{"compound": "interstitial C near the interface of SiO2 with the ±c faces of 4H-SiC", "system": "1.0 Å into the amorphous SiO2 from interface 1, the Si face, (0001), of 4H-SiC against SiO2, bonded to 1 H + 1 O + 1 Si at charge +2, bonded to 1 O + 3 Si at charge -2", "method": "HISS", "remark": "one site in one model; one charge is only metastable; the defect moves or rebonds away from this site; the same calculation in HSE06 missed its lab check", "transition level above valence band of 4H-SiC (0/-2) [eV]": 4.49}